## unmodified platinum (111), ordered monolayer of the phosphonic acid C6H7O3P (R-PO(OH)2 → RPO3H* + ½ H2, R = phenyl)
BEEF-vdW on rev-vdW-DF2 geometries results
remark: not checked against measurements; a small difference, which magnifies errors
differential reaction energy per molecule from 3.75 to 4.28 molecules/nm² (negative = favorable): 0.6 eV

## hydroxylated monoclinic HfO2(001) at a bridging-OH density of 7.6 nm⁻², ordered monolayer of the silanetriol C10H7F17O3Si (O-H* + R-Si(OH)3 → O-Si(OH)2R* + H2O, R = 1H,1H,2H,2H-perfluorodecyl)
optB88-vdW on rev-vdW-DF2 geometries results
remark: not checked against measurements; the silanes aren't cross-linked; a small difference, which magnifies errors
differential reaction energy per molecule from 2.53 to 3.79 molecules/nm² (negative = favorable): -2.9 eV

## clean GaN(10-10) surface, ordered monolayer of the phosphonic acid C18H39O3P (R-PO(OH)2 → RPO3H* + H*, R = octadecyl, H* on a surface anion)
BEEF-vdW on rev-vdW-DF2 geometries results
remark: not checked against measurements; a small difference, which magnifies errors; at one density or more, protons moved, so the layer isn't quite the equation's product
differential reaction energy per molecule from 2.43 to 3.04 molecules/nm² (negative = favorable): -5.7 eV
differential reaction energy per molecule from 3.04 to 4.06 molecules/nm² (negative = favorable): -1.9 eV

## unmodified aluminum (111), ordered monolayer of the carboxylic acid C12H24O3 (R-COOH → RCOO* + ½ H2, R = 11-hydroxyundecyl)
r²SCAN+rVV10 on rev-vdW-DF2 geometries results
remark: not checked against measurements; a thicker slab binds a little more weakly; a small difference, which magnifies errors
differential reaction energy per molecule from 3.63 to 4.15 molecules/nm² (negative = favorable): -2.5 eV
differential reaction energy per molecule from 4.15 to 4.84 molecules/nm² (negative = favorable): -3.0 eV